DFT results

Within PBEsol, the (1 1 0) face of Fe₄Ge (space group I4/m) (13.1-Å-thick slab) is found to have an electron work function of 4.4 eV.

In substituting for Hg in FrLiHgS2 (space group I-4m2) (11.1% In) was studied in PBEsol (remark: doubtful), where its total spin magnetic moment of the cell equals 0.433 μB and its largest on-site spin moment equals 0.024 μB.

The (0 1 0) face of PdAu₃In (space group Cmcm) (10.7-Å-thick slab) was studied in r2SCAN, where its density of states within about 0.2 eV of the Fermi energy equals 0.383 states/eV per atom.

Within PBEsol, ordered Sn₀.₅Ge₀.₂₅Si₀.₂₅ (space group Ama2) is found to have a density of states within about 0.2 eV of the Fermi energy of 0.106 states/eV per atom.

Within PET-OMat-S (machine-learned potential), Co₅Pt₄Ni₄ (space group I4/m) (remark: without LO-TO splitting) is found to have a highest-frequency Γ mode without LO–TO splitting of 242 cm-1.

Fe substituting for B in cubic BAs (space group F-43m) (1 in 27) was studied in BEEF-vdW, where its substitutional energy equals 2.2 eV.

ordered Sn₀.₆Ge₀.₄ (space group Imma) was studied in LDA, where its formation enthalpy equals 0.1 eV/atom.

The (010) surface of Ga3Al3Sb2PAs3 (space group Cm) (12.3 Å film) was studied in r2SCAN, where its ionization energy equals 5.2 eV.